Calculated properties

With r²SCAN+rVV10, we obtain for Ta3SiBi2 (Cmce, orthorhombic) a total magnetic moment per atom of 0.0 μB per atom.
Calculations on V7O13 (P-1) with r2SCAN yield a total magnetic moment per atom of 0.5 μB per atom.
With r2SCAN, we obtain for In2MoO6 (P2/c, monoclinic) a total magnetic moment per atom of 0.0 μB per atom.
Calculations on Ru3O4 (Pmn21, orthorhombic) with r2SCAN yield a total magnetic moment per atom of 0.0 μB per atom.